Task: estimate the PBE+D3(BJ) result for SnPt2Se6 (space group R-3).
Answer: density of states within about 0.4 eV of the Fermi level 0.176 states/eV per atom

Task: estimate the r²SCAN result for Ca2Pb3Sn3 (space group P-4m2, tetragonal).
Answer: density of states within about 0.4 eV of the Fermi level 0.426 states/eV per atom

Q: What does GGA-PBE give for a neutral Ir-on-Mn antisite defect in Mn3Ir (space group P63/mmc, hexagonal) (simulation box of 24 atoms) (remark: doubtful: the run may have ended in a false, metastable or unconverged electronic or spin state)?
A: The density of states within about 0.4 eV of the Fermi level is 1.004 states/eV per atom, the net spin moment of the cell is 0.018 μB and the largest spin moment on one atom is 0.104 μB.

Q: What does GGA-PBE give for As replacing Si (next to 2 Ni, 3 Si and 4 Ti) in Ti3NiSi4 (space group Pm, monoclinic) (As doping level: 25%)?
A: The density of states within about 0.4 eV of the Fermi level is 0.612 states/eV per atom.